First-principles data

[r2SCAN+rVV10] Ga2Se3 monolayer in the α-In2Se3 structural family, at -2% biaxial strain, uniform polarization reversal at fixed lattice, starting with the fourfold metal below and sixfold above, s is the path length over all atoms (remark: not checked against measurements): energy relative to the start at s = 2.18 Å = 70.1 meV per 5-atom cell